Simulation summary

Within r2SCAN+U, MnFe$_3$O$_2$(PO$_4$)$_2$ (C2) is found to have a calculated band gap of 0.5 eV.